Computed values

Calculations on NaBiHf2O6 (Imm2) with HSE yield a formation energy from the elements of -2.68 eV/atom.

With r2SCAN+rVV10, we obtain for ZrNI (P-3m1, No. 164) a formation energy from the elements of -1.64 eV/atom.

With r2SCAN+rVV10, we obtain for BaRhP (P2_13, No. 198) a formation energy from the elements of -1.14 eV/atom.

Calculations on Rb2LiAgCl4 (I-42d) with r²SCAN yield a formation energy from the elements of -1.77 eV/atom.